DFT results

At the PET-OMAD-S (machine-learned potential) level, Nb2MgB6 (No. 191) shows a Voigt–Reuss–Hill shear modulus of 182.7 GPa, an E_Hill of 429.9 GPa, an elastic stiffness constant C11 of 511.0 GPa, an elastic stiffness constant C12 of 67.16 GPa, an elastic stiffness constant C13 of 130.2 GPa and an elastic stiffness constant C33 of 333.5 GPa.

According to PET-MAD-S 1.6 (machine-learned potential), TlCsI2 (No. 160) has a Voigt–Reuss–Hill shear modulus of 4.54 GPa, an E_Hill of 12.08 GPa, an elastic stiffness constant C11 of 15.25 GPa, an elastic stiffness constant C12 of 9.40 GPa, an elastic stiffness constant C13 of 10.17 GPa and an elastic stiffness constant C33 of 18.17 GPa.

At the MACE-MPA-0 (machine-learned potential) level, Pb4O2SBr2 (No. 12) shows a Voigt–Reuss–Hill shear modulus of 11.22 GPa, an E_Hill of 29.72 GPa, a Poisson's ratio (Voigt–Reuss–Hill average) of 0.325, a polycrystalline longitudinal sound velocity of 2.432 km/s, an aggregate shear-wave velocity VS of 1.240 km/s and a Debye temperature from elastic wave velocities of 138.5 K.

According to PET-OMAD-S (machine-learned potential), HgPb3Te4 (No. 12) has a Voigt–Reuss–Hill shear modulus of 9.38 GPa, an E_Hill of 26.23 GPa, a Poisson's ratio (Voigt–Reuss–Hill average) of 0.398, a polycrystalline longitudinal sound velocity of 2.524 km/s, an aggregate shear-wave velocity VS of 1.037 km/s and a Debye temperature from elastic wave velocities of 110.4 K.